Calculated properties

crystal; space group; case; method; remark; result; experimental value
Ba5RhAu2; Pbam; (100) surface, 9.0 Å film; DFT (r2SCAN); -; surface energy σ 0.28 J/m^2; -
intermetallic PtNi6Sn; P-6m2, No. 187; neutral O_i center, 24-atom cell; v2-sregTM; -; "density of states within about 0.4 eV of the Fermi energy 1.260 states/eV per atom; spin polarization near E_F -19.13 %; net spin magnetisation per cell 4.138 μ_B; highest spin magnetic moment among all atomic sites 0.270 μ_B"; -
strontium ruthenium aluminum oxide (Sr2RuAlO6); Fm-3m, No. 225; La_Sr center, 1 in 8; DFT (r2SCAN); "not the ground state; doubtful: two programs disagree under PBEsol"; net spin magnetisation per cell 11 μ_B; -
PbBi3Fe3TiO12; P1, No. 1; neutral V_O center (site 6 of 12), 40-atom cell; vdW-DF-cx; not the ground state; computed ε(lowest unoccupied) − ε(highest occupied) 0.000 eV; -
cubic Mg3N2; -; -; r2SCAN+rVV10; -; E_form -0.96 eV atom⁻¹; formation enthalpy -461.1 kJ/mol (298 K)
potassium chromium oxide (K2Cr2O7); C2/c, No. 15; vanadium-on-Cr substitution, 1 in 8; r2SCANh; -; "computed widest gap in the density of states around E_F 2.337 eV; computed ε(lowest unoccupied) − ε(highest occupied) 2.337 eV; net spin magnetisation per cell 1 μ_B; highest spin magnetic moment among all atomic sites 0.723 μ_B"; -
niobium indium sulfide (NbInS2); -; (11-20)-cut slab, about 8 Å thick; hybrid DFT (HSE06); -; density of states within about 0.2 eV of the Fermi energy 0.269 states/eV per atom; -
Hf3VS2Se6; Cm, No. 8; 2D slab, 2 layers; r2SCAN+D3(BJ)-ATM; -; vacuum work function 5.91 eV; -
ordered Ga0.8Al0.2P0.6As0.4; Cm, No. 8; -; r2SCAN0+SOC; -; "computed widest gap in the density of states around E_F 2.858 eV; computed ε(lowest unoccupied) − ε(highest occupied) 2.858 eV"; -
ZnBi2F8; C2/m; -; hybrid DFT (HSE06); -; computed VBM–CBM gap 6.21 eV; -
intermetallic Zr6SnBi2; P31m, No. 157; neutral V_Zr center (4-fold site), 27-atom cell; r2SCAN+SOC; -; density of states within about 0.4 eV of the Fermi energy 0.624 states/eV per atom; -
Lu4Te3S3O; C2; -; DFT (r2SCAN); -; "directional harmonic mean hole mass ⟨1/m_h*⟩⁻¹ 0.406 m₀; median optical excitation energy 4.503 eV"; -
BaCu2Si; Pmmn; -; DFT-PBEsol; -; density of states within about 0.2 eV of the Fermi energy 0.407 states/eV per atom; -
intermetallic TiCoNiAl; F-43m, No. 216; -; DFT-PBEsol; -; density of states within about 0.4 eV of the Fermi energy 0.877 states/eV per atom; -
intermetallic YNiCu; Pmma, No. 51; -; hybrid DFT (HSE06); -; density of states within about 0.4 eV of the Fermi energy 0.469 states/eV per atom; -
Pt2AgSe4; P2/m; Br substituting for Se (next to 1 Ag and 3 Pt), 1 in 16; r2SCAN+D3(BJ); -; substitutional energy 0.77 eV; -
intermetallic IrRh2In3; Cmmm, No. 65; -; DFT (r2SCAN); -; density of states within about 0.4 eV of the Fermi energy 0.337 states/eV per atom; -
intermetallic V7Co; I4/mmm, No. 139; -; MACE-MPA-0 (machine-learned potential); -; bulk modulus B_0 205 GPa; -
strontium palladium phosphide (SrPdP); P63/mmc, No. 194; (11-20) facet, 6.1 Å film; hybrid DFT (HSE06); doubtful: it includes the strain energy of another functional's geometry; surface energy σ 1.05 J/m^2; -
aluminum indium selenide (AlIn2Se3); P1, No. 1; -; MACE-MPA-0+D3(BJ) (machine-learned potential); -; bulk modulus B_0 24 GPa; -
(100) intermetallic BaPtGa surface; P4/nmm, No. 129; 9.3 Å film; hybrid DFT (HSE06); doubtful: it includes the strain energy of another functional's geometry; surface energy σ 0.62 J/m^2; -
Hf2TiSe4Te2; C2/m; sheet, 1 layer; rVV10; -; vacuum work function 5.17 eV; -
ZrS; P4/nmm; Sc substituting for Zr, 1 in 16; DFT (LDA); doubtful: it includes the strain energy of another functional's geometry; substitutional energy -0.74 eV; -
barium palladium bismuth phosphide (BaPd4BiP2); P4/mmm, No. 123; As_Bi center, 1 in 4; PET-OMat-S (machine-learned potential); -; substitutional energy 0.18 eV; -
intermetallic RuCu5; C2/m, No. 12; -; DFT-PBEsol; without LO-TO splitting; ω_max(Γ) 267 cm^-1; -
CrPt5; P4/mmm; (110) surface, 7.7 Å film; hybrid DFT (HSE06); -; net magnetic moment μ 0.50 μ_B/atom; -
(110) intermetallic ScZrRh2 surface; Fm-3m, No. 225; 4.6 Å film; hybrid DFT (HSE06); doubtful: it includes the strain energy of another functional's geometry; surface energy σ 1.51 J/m^2; -
yttrium rhodium arsenide (YRh2As2); P4/nmm, No. 129; -; DFT-PBEsol; -; density of states within about 0.4 eV of the Fermi energy 0.529 states/eV per atom; -
vanadium tin sulfide (VSnS4); C2/m, No. 12; -; HSE06+D3(BJ); doubtful: it includes the strain energy of another functional's geometry; E_form -0.72 eV atom⁻¹; -
brownmillerite Ca2Al2O5; -; -; DD-r2SCANH; -; "computed widest gap in the density of states around E_F 6.930 eV; computed ε(lowest unoccupied) − ε(highest occupied) 6.930 eV"; -
ordered W0.4Mo0.6S2; Cm, No. 8; -; rVV10; -; bulk modulus B_0 58 GPa; -
NpRu2Si2; I4/mmm; (100) surface, 4.1 Å film; PBEsol+SOC; doubtful: differences from other cells or methods may come from unequal k-meshes, smearings or other settings; surface energy σ 2.31 J/m^2; -